First-principles data

* CuNi<sub>2</sub>In (Cmcm): SevenNet-l3i5 (machine-learned potential) formation energy from the elements -0.08 eV/atom